Calculated properties

Ti3Ru3Ni2Al2 (space group Amm2), (010) surface, 4.1 Å film / r²SCAN+rVV10 / work function Φ: 4.45 eV
HfSc2B6(10-10) surface (space group #191), slab thickness = 18.8 Å / WC / DOS near EF (about ±0.2 eV): 0.287 states/eV per atom
W2Ni5Fe (space group #139) / HSE06 hybrid DFT / calculated electronic band gap: 0.00 eV
Zn2CaSrSi2 (space group #164) / DFT (PBEsol) / K0: 57 GPa
LuCaNaH6 (space group #174), point defect Na(Lu)[0], supercell size: 54 atoms / r2SCAN meta-GGA / mean outward displacement of first-shell atoms from the defect site: 0.255 Å / greatest distance moved by any host atom: 0.429 Å
Nb3TiCN3 (space group #221), point defect Nb(Ti)[0], 32-atom supercell, elemental reference states / DFT (PBEsol) / energy of formation: 1.34 eV
CoRh2(10-10) surface (space group #164), slab thickness = 6.8 Å / DFT (PBEsol) / calculated electronic band gap: 0.00 eV
CoHfGe2 (space group #129), point defect Ti(Hf), sublattice concentration 1/8 / r²SCAN+SOC / DOS near EF (about ±0.4 eV): 0.484 states/eV per atom
Sn2HfS6 (space group #164), point defect Li(i)[0], supercell size: 36 atoms / r²SCAN+rVV10 / calculated maximum gap around the Fermi energy: 1.464 eV / calculated HOMO-LUMO energy gap ΔEHL: 0.000 eV
Pd2SbTe3 (space group #147), point defect Sn(Sb), sublattice concentration 1/6 / MS-PBEl (remark: doubtful: it includes the strain energy of another functional's geometry) / substitution energy E_sub: -0.06 eV
Ga12Te5SeS4 (space group P2/m) / r2SCAN meta-GGA (remark: doubtful: it includes the strain energy of another functional's geometry) / ΔHf: -0.24 eV/atom
MoWS3Se (space group #8), point defect Va(Mo)[0], 36-atom supercell, elemental reference states / HSE06+D3(BJ) (remark: doubtful: it includes the strain energy of another functional's geometry) / energy of formation: 7.57 eV
ordered Ba0.25Ca0.75Se (space group #194), point defect Va(Se)[0] (next to 3 Ba and 3 Ca), supercell size: 48 atoms / DFT (PBEsol) (remark: doubtful) / calculated maximum gap around the Fermi energy: 1.523 eV
HfCdN2 (space group #156) / r2SCAN meta-GGA / directionally averaged hole effective mass (harmonic mean): 0.391 m_0
trigonal ZrLi2F6(11-20) surface, slab thickness = 7.5 Å / HISS (remark: doubtful: it includes the strain energy of another functional's geometry) / γ_surf: 0.96 J/m²
RhCuTi3Zr3Hf4 (space group #160) / WC (remark: doubtful: it includes the strain energy of another functional's geometry) / ΔHf: -0.09 eV/atom
ordered InP0.875As0.125 (space group #47), point defect Ge(In) (site 1 of 4), sublattice concentration 1/16 / HSE06 hybrid DFT / substitution energy E_sub: 0.55 eV
Zr3N (space group R-3c) / MACE-MPA-0 (machine-learned potential) / average volume per atom: 18.2 Å³/atom
NiBaGe(100) surface (space group #62), slab thickness = 5.9 Å / optB88-vdW / DOS near EF (about ±0.2 eV): 0.769 states/eV per atom
AsNO (space group Cc) / mBJ (remark: doubtful) / directionally averaged hole effective mass (harmonic mean): 2.843 m_0
Ga2Ru3La5 (space group #199), point defect Va(La)[0] (16-fold site), 40-atom supercell, elemental reference states / HSE06 hybrid DFT (remark: doubtful: it includes the strain energy of another functional's geometry) / energy of formation: 3.13 eV
InAu4Pd, (100)-cut slab, thickness t ≈ 9 Å (ordered-cell indices), Ni substitution at the outermost Au sites / HSE06 hybrid DFT / spin polarisation near the Fermi level: -1.00 % / largest atomic spin magnetic moment: 0.997 Bohr magnetons
Sb2Te5 (space group #12) / rev-vdW-DF2 (remark: doubtful) / cell length a: 14.83 Å / lattice parameter c: 8.877 Å / mean nearest-neighbor separation: 2.959 Å
ordered MgZr0.5Ti0.5(110) surface (space group #99), slab thickness = 6.3 Å / r2SCAN meta-GGA / work function Φ: 3.44 eV